DFT results

At the HISS level, an N dangling bond (backed by two Si) near the interface of Si3N4 on Si(001) (0.0 Å into the Si from interface 2, total charge -1, reaction: N-H + H in a bond of the channel → bare N + H2) (remark: one path at one site in one model; the bonds that change differ from those named; not checked against measurements) shows an energy of the initial state relative to the neutral dangling bond alone, H2 in the gas and an electron at the conduction edge of Si of -1.65 eV and an energy of the transition state relative to the neutral dangling bond alone, H2 in the gas and an electron at the conduction edge of Si of -0.30 eV.